We ran harmonic transition-state theory on RPBE//rev-vdW-DF2 on the fragmentation of surface-bound SiH₂OCH(CH₃)₂ into surface-bound CH₃CH(CH₃)O and SiH₂ on the Si-terminated (021) plane of C49-type TiSi₂ (a shortest, b longest) and found that its log10 k_fwd (s⁻¹) at 200 °C is 7.4, its log10 k_fwd (s⁻¹) at 300 °C is 8.2, its log10 k_fwd (s⁻¹) at 400 °C is 8.9 and its log10(k_rev/s⁻¹) at 300 °C, per site at unit coverages is 7.4.

When an O atom (in ClMoO2; bonded to Mo, and to La of the surface; accepting an H bond from O) of the adsorbed product of the step O-H* + MoO2Cl2 → O-MoO2Cl* + HCl on hydroxylated hexagonal La2O3(0001), with 10.0 OH per nm² (coverage 0.83 per nm²) is calculated with r2SCAN on r2SCAN+rVV10 geometries (remark: one of several forms of this termination; the surface is metastable, as it has a lower form; the product may have lower forms), the Bader atomic charge q(O) in the electronic ground state is -0.98 e.